- WO2 adsorbed on Si-terminated tetragonal WSi2(112) precovered with 12.9 O per nm², 1.24 nm² cell: rev-vdW-DF2 (remark: this method missed its lab check on clean surfaces; the surface itself rearranges; the layer rearranges into a higher form than its reference, and a lower one may exist; may include a further rebuilding of the surface) adsorption energy (negative if bound) -4.29 eV